First-principles data

| Compound | Space group | System | Method | Remark | Result |
|---|---|---|---|---|---|
| KRh2Ge2 | I4/mmm | - | r2SCAN | - | energy of formation -0.50 eV per atom |
| V_O3 (threefold site) adjacent to Mg in HfO2 with Δμ(O) = −3 eV | - | - | HSE06 | - | depth of the first electron 1.30 eV; correlation energy U 0.684 eV; binding energy 1.83 eV |
| BaTm2NiO5 | P4/mbm | - | HSE06 | 4f levels left out | calculated least direct gap 4.44 eV |
| CuGaSnSe4 | I-4 | (100) face, against: TiO2 | r²SCAN+rVV10 | - | semilocal ionisation energy 5.88 eV; semilocal electron affinity 5.11 eV |
| Hf8Hg5C7 | R-3m | (0001) face | r²SCAN+rVV10 | - | surface energy 0.62 J/m² |
| Ba2Ca2Hf2O7(O2) | P21 | - | r2SCAN | - | net moment 0.00 μB per atom |
| BaSrCuSi | Pmmn | - | r2SCAN | - | density 4.50 g/cm³; energy above competing phases 68 meV/atom; cohesive energy 3.39 eV/atom; states at Fermi level 0.55 per eV per atom |
| H in W with 10 ppm vacancies at 480 °C | - | - | PBE | - | migration barrier 0.159 eV; trap's binding energy 1.29 eV |
| 2H-BaNiO3 | - | - | r²SCAN+U | - | net moment 0.00 μB per atom |
| Mo3Al8 | C2/m | H_i defect | r2SCAN | - | binding energy of one added H atom -0.33 eV; volume that one added H atom takes up 2.1 Å³; change of the cell's net moment with one H atom added 0.00 μB |
| La2NiCu | Fm-3m | - | r2SCAN | - | volume 23.1 Å³ per atom |
| Ba2Rh3In | P63/mmc | - | r2SCAN | - | energy of formation -0.28 eV per atom |
| scheelite-type RbTcO4 | I41/a | - | HSE06 | - | calculated band gap 4.93 eV |
| Mg2PoSe | I-42d | - | r²SCAN+rVV10 | - | energy of formation -1.07 eV per atom |
| ScIr2Si2 | I4/mmm | - | PBEsol | - | volume 15.4 Å³ per atom |
| P-Cu2WS4 | - | - | r²SCAN+rVV10 | - | volume 21.5 Å³ per atom |
| 20% CuBr-alloyed CuI:Li (N_Li = 10^16.5 cm⁻³, T_growth = 350 °C, anion share = 1) | - | - | HSE (33% exact exchange) defect energies in mass action | - | log10 of the holes per cm³ 20.66; log10 of the compensating charge per cm³ 13.5 |
| NiSi3As | P-3m1 | - | r2SCAN | - | density 4.02 g/cm³; cohesive energy 4.49 eV/atom; states at Fermi level 0.257 per eV per atom |
| Ba4Al2Zr2O11 | P63/mmc | - | r2SCAN | - | volume 14.6 Å³ per atom |
| Ge:Ga (N_Ga = 10^19.6 cm⁻³, T_growth = 720 °C) | - | - | VASP (PBEsol with hybrid band edges) | in holes, at the solubility limit | log10 of the doping limit per cm³ 20.51 |
| negatively charged NV center in diamond with a cap germanium atom and a side silicon atom at a strain of (−1, +2, −1.5)% | - | - | r²SCAN energies of spin-polarised determinants | - | zero-spin state above the triplet 0.079 eV |
| Cs3Pb2F11 | I4/mmm | - | r2SCAN | - | volume 22.5 Å³ per atom |
| Pt2GaSn2 | P63/mmc | (0001) face | RPBE | - | adsorption energy of C by RPBE 4.48 eV; adsorption energy of CH3 by RPBE 0.77 eV; adsorption energy of C less that of CH3 by RPBE 3.70 eV |
| TlLaThN2 | I4mm | nonmagnetic calculation | r2SCAN | - | energy of formation -1.29 eV per atom |
| Hf2HgC | P63/mmc | (10-12) face | r²SCAN+rVV10 | - | surface energy 2.28 J/m² |
| LaNiGa2 | Cmcm | - | r2SCAN | - | density 7.08 g/cm³; energy above competing phases 8 meV/atom; cohesive energy 4.23 eV/atom; states at Fermi level 0.76 per eV per atom |
| F–Si3–H film at n_e = 10×10¹² cm⁻² | - | - | VASP (PBE, rigid bands) | - | Stark shift of the gap 29 meV; capacitance-equivalent thickness 1.87 nm |
| ThNiPN | P4/nmm | - | r2SCAN | - | net moment 0.00 μB per atom |
| BeSiAsI | P-3m1 | - | HSE06+D3 | - | volume 22.9 Å³ per atom |
| cubic RbMgH3 | - | - | r2SCAN | - | density 2.72 g/cm³; energy above competing phases 8 meV/atom; cohesive energy 2.22 eV/atom |
| Li3AgTe2 | Cmcm | - | r2SCAN | - | energy of formation -0.91 eV per atom |
| Sc4C2PI | P63/mmc | - | r²SCAN+rVV10 | - | energy of formation -1.06 eV per atom |